Computed values

Crystal	Symmetry	Case	Theory	Remark	ΔE_sub [eV]
Ga2AlAsSb2	Pm	Zn substituting for Ga (site 1 of 4), 1 in 8	r2SCAN+D3(BJ)-ATM	-	0.6
Pb3CdS4	Imm2	Ag substituting for Pb (5-fold site), 1 in 9	rev-vdW-DF2	doubtful: it includes the strain energy of another functional's geometry	1.5
Hf5Te4	I4/m	substitutional Sc impurity at the Hf site (Sc_{Hf}) (13-fold site), 1 in 15	GGA-PBEsol	-	-0.6
Sn3GaRh4La2	C222	substitutional As impurity at the Sn site (As_{Sn}) (4-fold site), 1 in 9	r2SCAN meta-GGA	-	-1.0